Calculated properties

compound & space group & theory & remark & result \\
\hline
CuInS$_{2}$ & #33 & r2SCAN+SOC & The undoped crystal's own electrons and holes change the coefficient by 10 μV/K or more up to 10¹⁹ per cm³ at 600 K and up to 10²⁰ at 900 K, and the second set's often at heavier doping and lower temperature too. Those values, of which some even have their sign reversed, hang on the gap, and on giving electrons and holes the same relaxation time. r2SCAN usually makes a gap too narrow. HSE06 gives these bands a gap of 1.21 eV & number density of carriers of each sign without doping at room temperature 3.7e+15 cm^-3; number density of carriers of each sign without doping at 600 K 5.3e+17 cm^-3; number density of carriers of each sign without doping at 900 K 3.8e+18 cm^-3 \\
Y$_{3}$BiO$_{6}$ & #36 & r2SCAN+SOC & - & number density of carriers of each sign without doping at 900 K 3.1e+15 cm^-3 \\
HoAgTe$_{2}$ & #113 & r2SCAN+SOC & The undoped crystal's own electrons and holes change the coefficient by 10 μV/K or more up to 10¹⁸ per cm³ at 900 K, and the second set's often at heavier doping and lower temperature too. Those values hang on the gap, and on giving electrons and holes the same relaxation time. r2SCAN usually makes a gap too narrow. In the DFT code and without spin-orbit coupling, HSE06 gives these bands a gap of 1.42 eV & number density of carriers of each sign without doping at 600 K 2.4e+15 cm^-3; number density of carriers of each sign without doping at 900 K 1.5e+17 cm^-3 \\
SrIr$_{2}$P$_{2}$ & #154 & HSE06+SOC & - & number density of carriers of each sign without doping at room temperature 4.5e+15 cm^-3; number density of carriers of each sign without doping at 600 K 2.1e+18 cm^-3; number density of carriers of each sign without doping at 900 K 2.2e+19 cm^-3 \\
SrAg$_{2}$SnS$_{4}$ & #23 & HSE06+SOC & - & number density of carriers of each sign without doping at 600 K 3.8e+14 cm^-3; number density of carriers of each sign without doping at 900 K 2.6e+16 cm^-3 \\
BaAg$_{2}$GeSeS$_{3}$ & #8 & HSE06+SOC & - & number density of carriers of each sign without doping at 900 K 2.7e+15 cm^-3 \\
B1 NdSb & - & r2SCAN+SOC & The undoped crystal's own electrons and holes change the coefficient by 10 μV/K or more up to 10²¹ per cm³ at 300 K, up to 10²¹ at 600 K and up to 10²¹ at 900 K, and the second set's often at heavier doping and lower temperature too. Those values, of which some even have their sign reversed, hang on the overlap, and on giving electrons and holes the same relaxation time. r2SCAN can close a real gap. In the DFT code and without spin-orbit coupling, HSE06 gives these bands no gap & number density of carriers of each sign without doping at room temperature 3.9e+20 cm^-3; number density of carriers of each sign without doping at 600 K 4.1e+20 cm^-3; number density of carriers of each sign without doping at 900 K 4.4e+20 cm^-3 \\
In$_{4}$Sb$_{2}$S$_{9}$ & #165 & r2SCAN+SOC & The undoped crystal's own electrons and holes change the coefficient by 10 μV/K or more up to 10¹⁸ per cm³ at 900 K, and the second set's often at heavier doping and lower temperature too. Those values hang on the gap, and on giving electrons and holes the same relaxation time. r2SCAN usually makes a gap too narrow. HSE06 gives these bands a gap of 1.43 eV & number density of carriers of each sign without doping at 600 K 7.7e+15 cm^-3; number density of carriers of each sign without doping at 900 K 5e+17 cm^-3 \\
Nb$_{2}$NiRuSn$_{2}$ & #122 & HSE06+SOC & - & number density of carriers of each sign without doping at room temperature 2.2e+14 cm^-3; number density of carriers of each sign without doping at 600 K 2.4e+17 cm^-3; number density of carriers of each sign without doping at 900 K 4.2e+18 cm^-3 \\
SrZnAsF & #129 & r2SCAN+SOC & The undoped crystal's own electrons and holes change the coefficient by 10 μV/K or more up to 10¹⁸ per cm³ at 900 K, and the second set's often at heavier doping and lower temperature too. Those values hang on the gap, and on giving electrons and holes the same relaxation time. r2SCAN usually makes a gap too narrow. HSE06 gives these bands a gap of 1.42 eV & number density of carriers of each sign without doping at 600 K 3.4e+15 cm^-3; number density of carriers of each sign without doping at 900 K 1.6e+17 cm^-3 \\
MoNiP$_{2}$ & #194 & r2SCAN+SOC & The undoped crystal's own electrons and holes change the coefficient by 10 μV/K or more up to 10²¹ per cm³ at 300 K, up to 10²¹ at 600 K and up to 10²¹ at 900 K, and the second set's often at heavier doping and lower temperature too. Those values, of which some even have their sign reversed, hang on the overlap, and on giving electrons and holes the same relaxation time. r2SCAN can close a real gap. HSE06 gives these bands no gap & number density of carriers of each sign without doping at room temperature 2e+21 cm^-3; number density of carriers of each sign without doping at 600 K 2e+21 cm^-3; number density of carriers of each sign without doping at 900 K 2.2e+21 cm^-3 \\
DyAs & Fm-3m & r2SCAN+SOC & The undoped crystal's own electrons and holes change the coefficient by 10 μV/K or more up to 10²⁰ per cm³ at 300 K, up to 10²¹ at 600 K and up to 10²¹ at 900 K, and the second set's often at heavier doping and lower temperature too. Those values, of which some even have their sign reversed, hang on the overlap, and on giving electrons and holes the same relaxation time. r2SCAN can close a real gap. In the DFT code and without spin-orbit coupling, HSE06 gives these bands no gap & number density of carriers of each sign without doping at room temperature 3.2e+20 cm^-3; number density of carriers of each sign without doping at 600 K 3.4e+20 cm^-3; number density of carriers of each sign without doping at 900 K 3.7e+20 cm^-3 \\